Simulation summary

PET-MAD run on D022 tantalum trialuminide (No. 139), (112) facet finished: MLIP molecular adsorption energy of H2O (MLIP-relaxed structures) = -0.86 eV
PET-MAD run on TbCuSi2 (Cmcm), (150) surface finished: MLIP molecular adsorption energy of H2O (MLIP-relaxed structures) = -0.87 eV
PET-MAD run on thortveitite-type indium disilicate, (110) facet finished: MLIP molecular adsorption energy of H2O (MLIP-relaxed structures) = -1.21 eV
PET-MAD run on bismuth oxytelluride (No. 139), (100) facet finished: MLIP molecular adsorption energy of H2O (MLIP-relaxed structures) = -0.78 eV